{"formula": "rutile SnO2", "lab value": "formation enthalpy -580.7 kJ/mol (tetragonal, 298 K)", "xc": "SCAN+rVV10", "heat of formation [eV per atom]": -1.94}